Simulation summary

TaW3SSe7 (space group Cm) by GFN1-xTB (tight binding) -> calculated energy band gap 0.0 eV
ZnVO3 (space group R-3) by r2SCAN meta-GGA -> average DOS within approximately ±0.4 eV of the Fermi level 0.389 states/eV per atom, near-EF spin polarization 95.93 %, largest local magnetic moment (spin contribution) 1.526 μB
As4Te3 (space group R-3m), +1.6% biaxial strain in the (0001) plane, other dimensions held by HSE06 hybrid DFT -> calculated energy band gap 0.0 eV
UAsTe (space group P4/nmm), +3% biaxial strain in the (001) plane by MACE-MPA-0 (machine-learned potential) -> lowest zone-center optical phonon frequency (negative if imaginary) 53.65 cm^-1
Sr2Pd3ZnGe4 (space group P-4m2) by r2SCAN meta-GGA -> ΔHf -0.6 eV atom⁻¹
InGaSb2 (space group P3m1) by GGA-PBEsol -> elastic tensor component C44 19.58 GPa, VRH Poisson's ratio 0.280, Vickers hardness (empirical model) 3.589 GPa, longitudinal acoustic velocity (polycrystalline average) 3.714 km s⁻¹, transverse wave speed cT in a polycrystalline solid 2.055 km s⁻¹, Debye temperature from elastic wave velocities 215.7 K
Y3AlTe6 (space group R-3), on the lattice of Sc3AlTe6 by HSEsol -> calculated lowest direct band-gap energy E_dir 1.527 eV
AgZnNbO4 (space group C2), I-4 order by GGA-PBEsol -> atomic volume 16 Å^3/atom
TiWRu2Si4 (space group P2/m) by mBEEF -> average DOS within approximately ±0.2 eV of the Fermi level 0.503 states/eV per atom
Pb2AlTaO6 (space group P4/mmm) by DFT-LDA -> ΔHf -2.7 eV atom⁻¹
Ag2Tl (space group Cmcm) by HSE06 hybrid DFT -> lowest zone-center optical phonon frequency (negative if imaginary) 49.26 cm^-1
Gd4BiSbN4 (space group P4/mmm), on the lattice of Gd4BiSbO4 by r2SCAN meta-GGA -> elastic tensor component C44 17.39 GPa, largest local magnetic moment (spin contribution) 6.842 μB
In3S4 (space group Cmmm), -2% uniaxial strain along [010] by HSE06 hybrid DFT -> average DOS within approximately ±0.2 eV of the Fermi level 0.118 states/eV per atom
Li2CdSiSe3Te (space group Cm) by PBEsol+U -> electron effective mass m* 0.18 m₀
Bi3RuTi2O9 (space group C2/m) by GGA-PBEsol -> atomic volume 12 Å^3/atom
Ta2Pt2SiGe (space group Pm) by MACE-MPA-0 (machine-learned potential) -> bulk modulus K 160 GPa
Cd6S2SeTe3 (space group Cm), +2% biaxial strain in the (001) plane by Stillinger-Weber (force field) -> strain-induced change in total energy 6.111 meV per atom, average in-plane stress (σxx + σyy)/2 (tensile > 0) 1.640 GPa
FrKScAgCl6 (space group F-43m) by HSE06 hybrid DFT -> atomic volume 29 Å^3/atom
PbMnWO6 (space group P312) by GGA-PBEsol (remark: doubtful: two programs disagree under PBEsol) -> lowest zone-center optical phonon frequency (negative if imaginary) 46.80 cm^-1
NiCoPd3Al (space group P-6m2) by LDA+SOC -> average DOS within approximately ±0.2 eV of the Fermi level 1.156 states/eV per atom, largest local magnetic moment (spin contribution) 1.802 μB, maximum absolute site-resolved orbital moment m_orb 0.134 μB
La4SbS7 (space group P-4m2), on the lattice of La4AsS7 by r2SCAN meta-GGA -> average DOS within approximately ±0.4 eV of the Fermi level 0.196 states/eV per atom
W2Ru (space group P-3m1) by MACE-MPA-0 (machine-learned potential) -> atomic volume 15 Å^3/atom
In2BSbAs2 (space group Imm2), +1% uniaxial strain along [100], other dimensions held by r2SCAN meta-GGA -> avg. NN distance rNN 2.470 Å, minimum first-shell coordination distance d_min of As 2.319 Å, largest As–ligand distance in the first coordination shell 2.613 Å
Ti2ZrCo3 (space group P4/mmm) by GGA-PBEsol -> calculated energy band gap 0.0 eV